Q: What does PBEsol give for substitutional Si at the Ti site in an amorphous HfO₂ stack between TiN(001) electrodes with 5.2 extra O/nm² (0.9 Å from the outermost atomic plane of the electrode at interface 1, coordinated by 5 N and 1 O, 8.6×10¹³ cm⁻²) (remark: one site in one model; the defect moves or rebonds away from this site; includes another atom's leaving its site)?
A: The net Bader charge of the Si atom is 3.11 e.